{"formula": "Cu2CaS2", "sg": "P-3m1", "xc": "DFT (r2SCAN)", "electronic permittivity by r2SCAN": 7.44}
{"formula": "silver bismuth sulfide", "sg": "R-3m", "xc": "DFT (r2SCAN)", "electronic permittivity by r2SCAN": 14.08}
{"formula": "BeGeN2", "sg": "P41212", "xc": "DFT (r2SCAN)", "electronic permittivity by r2SCAN": 4.78}
{"formula": "Ca3AsCl3", "sg": "Pm-3m", "xc": "DFT (r2SCAN)", "electronic permittivity by r2SCAN": 4.12}
{"formula": "NiZr2S4", "sg": "Cm", "xc": "DFT (r2SCAN)", "electronic permittivity by r2SCAN": 16.02}
{"formula": "TaAlYb2O6", "sg": "Fm-3m", "xc": "DFT (r2SCAN)", "electronic permittivity by r2SCAN": 7.35}
{"formula": "Sr2Sb2O2S3", "sg": "P-1", "xc": "DFT (r2SCAN)", "electronic permittivity by r2SCAN": 6.57}
{"formula": "VTl3Se4", "sg": "I-43m", "xc": "DFT (r2SCAN)", "electronic permittivity by r2SCAN": 8.61}
{"formula": "InBr", "sg": "Pm-3m", "xc": "DFT (r2SCAN)", "electronic permittivity by r2SCAN": 7.64, "measured": "InBr (Cmcm): electronic permittivity 6.5"}
{"formula": "Ruddlesden-Popper HfSr2O4", "xc": "DFT (r2SCAN)", "electronic permittivity by r2SCAN": 3.80}
{"formula": "In3YCl6", "sg": "P21/c", "xc": "DFT (r2SCAN)", "electronic permittivity by r2SCAN": 4.18}
{"formula": "Al2H3P3O12", "sg": "P1", "xc": "DFT (r2SCAN)", "electronic permittivity by r2SCAN": 2.11}